Calculated properties

rhombohedral TaTiCN (space group No. 160), at a pressure of 4 GPa by r2SCAN => density of states N(E) averaged over approximately E_F ± 0.2 eV 0.322 states/eV per atom, mean Fermi velocity ⟨v_F⟩ 6.835 10⁵ m/s
SnHg2Se2Te (space group P3m1) by PBEsol => density of states N(E) averaged over approximately E_F ± 0.2 eV 0.259 states/eV per atom
HfTiN2 (space group P4/mmm), +1% biaxial strain in the (100) plane, other dimensions held by revPBE => density of states N(E) averaged over approximately E_F ± 0.2 eV 0.408 states/eV per atom, mean Fermi velocity ⟨v_F⟩ 7.407 10⁵ m/s
tetragonal Au₄NBr (space group No. 119) by r2SCAN => density of states N(E) averaged over approximately E_F ± 0.2 eV 0.153 states/eV per atom
vacancy-ordered double perovskite cesium hexachlorotungstate(IV) by PBEsol => density of states N(E) averaged over approximately E_F ± 0.2 eV 1.295 states/eV per atom
SiSn (space group Cm), -0.75% uniaxial strain along [010] by PBE => density of states N(E) averaged over approximately E_F ± 0.2 eV 0.070 states/eV per atom, E(ε) − E(0) 0.516 meV per atom, σ_uniaxial (tensile > 0) -0.696 GPa
rhombohedral In₅PSb₄ (space group No. 160), -2.25% [0001] uniaxial strain by PBE (remark: doubtful) => density of states N(E) averaged over approximately E_F ± 0.2 eV 0.050 states/eV per atom
BaSrRu2O6 (space group Amm2) by PBE => density of states N(E) averaged over approximately E_F ± 0.2 eV 0.641 states/eV per atom
orthorhombic ZnB₄In (space group No. 47) by PBEsol => density of states N(E) averaged over approximately E_F ± 0.2 eV 0.147 states/eV per atom
tetragonal SbAlP₂ (space group No. 115), with the lattice vectors of GaAlP₂ by r²SCAN+D3(BJ) => density of states N(E) averaged over approximately E_F ± 0.2 eV 0.466 states/eV per atom, mean Fermi velocity ⟨v_F⟩ 5.992 10⁵ m/s
CrCdTe2 (space group R3m) by PBEsol => density of states N(E) averaged over approximately E_F ± 0.2 eV 0.529 states/eV per atom, mean Fermi velocity ⟨v_F⟩ 3.324 10⁵ m/s, spin polarisation in the vicinity of the Fermi level 100 %, maximum local spin moment 3.603 Bohr magnetons
monoclinic W₂ZrTa (space group No. 10), with the lattice vectors of TaNbW₂ by PBEsol => density of states N(E) averaged over approximately E_F ± 0.2 eV 1.044 states/eV per atom, mean Fermi velocity ⟨v_F⟩ 4.546 10⁵ m/s
orthorhombic Ti₂WTaSi₄ (space group No. 25), (100) plane strained biaxially by +2%, remaining dimensions unchanged by PBEsol => density of states N(E) averaged over approximately E_F ± 0.2 eV 0.499 states/eV per atom, E(ε) − E(0) 14.41 meV per atom, mean biaxial stress (tension positive) 7.626 GPa
Ga3AlN2Sb2 (space group Pmm2) by PBE => density of states N(E) averaged over approximately E_F ± 0.2 eV 0.316 states/eV per atom
hexagonal VSSe (space group No. 187) by r2SCAN => density of states N(E) averaged over approximately E_F ± 0.2 eV 0.238 states/eV per atom, spin polarisation in the vicinity of the Fermi level -28.82 %, maximum local spin moment 0.988 Bohr magnetons
Au5Ga (space group R32), +1% biaxial strain in the (11-20) plane by PBEsol => density of states N(E) averaged over approximately E_F ± 0.2 eV 0.330 states/eV per atom, mean biaxial stress (tension positive) 0.845 GPa
monoclinic ZrHfN₂ (space group No. 12) by r2SCAN => density of states N(E) averaged over approximately E_F ± 0.2 eV 0.305 states/eV per atom
antiperovskite Rh₃ErC by PBE => density of states N(E) averaged over approximately E_F ± 0.2 eV 3.872 states/eV per atom, spin polarisation in the vicinity of the Fermi level -91.15 %, maximum local spin moment 2.639 Bohr magnetons
tetragonal ZrIrP₂ (space group No. 129) by r2SCAN => density of states N(E) averaged over approximately E_F ± 0.2 eV 0.409 states/eV per atom, modulus of rigidity (Hill average) 66.00 GPa, Young's modulus (Voigt–Reuss–Hill average) 175.1 GPa, second-order elastic constant C11 230.6 GPa, second-order elastic constant C12 186.8 GPa, second-order elastic constant C13 102.6 GPa
cubic Ga (gallium) (space group No. 220), +0.5% biaxial strain parallel to (111) by revPBE+D3(BJ) => density of states N(E) averaged over approximately E_F ± 0.2 eV 0.395 states/eV per atom
R8 germanium (space group No. 148) by revPBE => density of states N(E) averaged over approximately E_F ± 0.2 eV 0.131 states/eV per atom
Mn3CoNi4 (space group Cmmm), +0.8% biaxial strain in the (001) plane by PBE (remark: doubtful) => density of states N(E) averaged over approximately E_F ± 0.2 eV 0.860 states/eV per atom, spin polarisation in the vicinity of the Fermi level -35.63 %, E(ε) − E(0) 1.285 meV per atom
D023 zirconium trialuminide by PBEsol => density of states N(E) averaged over approximately E_F ± 0.2 eV 0.268 states/eV per atom
rhombohedral Cu₅S₃Se₂ (space group No. 160) by PBE => density of states N(E) averaged over approximately E_F ± 0.2 eV 0.856 states/eV per atom